{"formula": "interstitial H near the interface of amorphous Al2O3 on SnO(001)", "case": "0.0 Å into SnO from interface 1, bonded to 1 O in charge state +1 and to 1 Sn in charge state -1", "xc": "HSE06+D3(BJ)", "remark": "one site in one model; one charge is only metastable; includes a wider rearrangement of the stack; the H stays a proton, with its electrons on the stack's own atoms; this method missed its lab check", "+1/0 CTL relative to the SnO VBM [eV]": 0.72, "(+1/0) charge transition level below the CBM of SnO [eV]": -0.48, "trap energy ET − EV for the +1/0 transition, with respect to the a-Al2O3 valence band [eV]": 3.71, "CTL (+1/0) depth below the a-Al2O3 CBM [eV]": 1.73}